magnesium orthosilicate (Mg2SiO4) (P-3m1), Pd-on-Mg substitution (Pd_Mg) (site 1 of 2), 1 of 8 replaced by HSE06 => theoretical width of the largest electronic gap close to E_F 2.973 eV, theoretical highest occupied to lowest unoccupied eigenvalue gap 2.973 eV, net spin magnetisation per cell 2 Bohr magnetons, largest local spin magnetic moment μ_spin 1.522 Bohr magnetons [expt.: undoped Mg2SiO4 (forsterite, Pnma): band gap = 8.7 eV (300 K, normal-incidence specular reflectance)]
V2FePt6 (P-62m), (10-10)-oriented surface, t_film = 12.7 Å by SevenNet-0 (machine-learned potential) (remark: not the ground state) => surface energy 1.51 J/m2
La8Rh5Co (I-4), Ru substituting for Rh (site 1 of 2), 1 in 10 by PBEsol => D(E) averaged from about 0.4 eV below to about 0.4 eV above E_F 0.600 states/eV per atom
D03 Mg3Y (Fm-3m), neutral vacancy on the Mg sublattice (V_Mg) (next to 8 Mg), 32-atom simulation cell by PBEsol => D(E) averaged from about 0.4 eV below to about 0.4 eV above E_F 0.534 states/eV per atom
Mg2Cu3Ge (P63/mmc), Ni-on-Cu substitution (Ni_Cu), 1 of 18 replaced by r²SCAN => unit-cell parameter a 5.015 Å, length of lattice vector c 7.944 Å, mean dopant–neighbour distance over the 12 closest atoms 2.673 Å, ΔV_atom/V_atom -0.396 %
FePtCu (Imm2), (010)-oriented surface, t_film = 9.1 Å by HISS (remark: doubtful: it includes the strain energy of another functional's geometry) => surface energy 1.68 J/m2
zinc-blende InP (F-43m), Re substituting for In, 1 in 16 by WC (remark: doubtful: it includes the strain energy of another functional's geometry) => ΔE_sub 2.14 eV
HfTiNbSn (P4mm) by PBEsol (remark: without LO-TO splitting) => highest Γ-point phonon frequency 247 cm⁻¹
NiSbO2 (C2221) by r²SCAN => theoretical electronic band gap 0.00 eV
RaCoO6At (P312) by PET-MAD-S 1.6 (machine-learned potential) => average volume per atom 15.4 A^3/atom
RuOs2Pd4 (C2/m) by PET-MAD-S 1.6 (machine-learned potential) => average volume per atom 14.4 A^3/atom
VNbO4 (C2/m), (001)-oriented surface, t_film = 12.5 Å by HSE06 => IP 5.53 eV